Computed values

When NdYBr$_3$ (C2/m, #12) is calculated with r2SCAN+rVV10, the shear elastic modulus is 15 GPa and the Young's modulus is 38 GPa.

We ran DFT (r2SCAN) on ZrMoN (P4/nmm, #129) and found that its shear elastic modulus is 145 GPa and its Young's modulus is 367 GPa.